Computed values

HSE06 predicts that monoclinic Cu2FeO2(BO3) in P2_1/c has a theoretical minimum direct band gap of 3.18 eV, a theoretical density of 5.14 g/cc and a decomposition energy (negative if stable) of 23 meV atom⁻¹. r2SCAN+U gives triclinic CuPtF6 in P-1 (remark: the magnetic order is undecided) a maximum local magnetic moment of 0.81 μB, a μ_0M_s of 0.12 T and an energy of the lowest non-ferromagnetic order relative to the ferromagnetic state of 0.0 meV per magnetic atom. the RPA on the volume (on r2SCAN's orbitals) predicts that rhombohedral LiScSe2 in R-3m has a V_RPA of 20.28 Å3/atom. AFQMC on the volume (with the RPA's size correction) predicts that orthorhombic CaB2C6 in Fmm2 has an AFQMC bulk modulus of 94.9 GPa, a V0 (AFQMC) of 11.39 Å3/atom and a relative change in cell volume on going from DFT to auxiliary-field QMC of -0.1 %. AFQMC on cohesion (with the RPA's size correction) gives rhombohedral RbSrF3 in R3c a cohesive energy from auxiliary-field quantum Monte Carlo of 4.655 eV per atom and a fraction of the cohesive energy due to electron correlation of 26 %. r2SCAN gives cubic PtSbS in P2_13 an enthalpy of formation of -0.46 eV per atom. HSE06 predicts that monoclinic CsAsCl4 in P2_1 has a theoretical minimum direct band gap of 3.86 eV. r2SCAN+rVV10 gives C6H4BO2Br in C2/c an elastic shear modulus of 4 GPa and an elastic modulus of 12 GPa. HSE06 gives orthorhombic LiCaAs in Pnma a net spin moment of 0.00 μ_B/atom. r2SCAN gives tetragonal YBi(PO4)2 in I-4m2 a volume per atom of 12.5 Å3/atom. diffusion Monte Carlo on cohesion (with LDA's fixed nodes, against r2SCAN) predicts that orthorhombic Ca3C3Br2 in Cmcm has a change in cohesive energy on going from DFT to diffusion QMC of -0.07 eV per atom. diffusion Monte Carlo on cohesion (with LDA's fixed nodes, against r2SCAN+rVV10) predicts that α-rhombohedral B has a change in cohesive energy on going from DFT to diffusion QMC of -0.29 eV per atom.